rhombohedral La2Zn12Al5 (R-3m) was studied in r2SCAN meta-GGA, where its formation energy from the elements equals -0.3 eV atom⁻¹. Within r2SCANh, triclinic Hg8Cd7TiTe8S8 (P1) is found to have a formation energy from the elements of -0.5 eV atom⁻¹.